Calculated properties

PET-OMat-S (machine-learned potential) run on NbPd4 in I4/m finished: bulk modulus = 186 GPa
HSE06 run on YLuO3 in P21/m, no. 11 finished: calculated lowest direct bandgap = 3.940 eV, Hill shear modulus = 34.72 GPa, E_Hill = 89.52 GPa, ν (Hill average) = 0.289, polycrystalline P-wave velocity = 4.286 km s⁻¹, shear sound speed (polycrystalline) = 2.334 km s⁻¹